Calculated properties

Crystal; System; Method; Remark; e²qQ/h for ¹⁷O [MHz]; net unpaired spin inside the atomic Voronoi polyhedron [electrons]
m-ZrO2; Ru replacing Zr, charge -3, spin 1/2, about C1 symmetry, nucleus: O with 1 Ru at 2.06 Å and 3 Zr at 2.10 to 2.22 Å, 2.06 Å from the atom with the most spin; r²SCAN on HSE06 geometries; this charge is never the stable one; -2.54; 0.042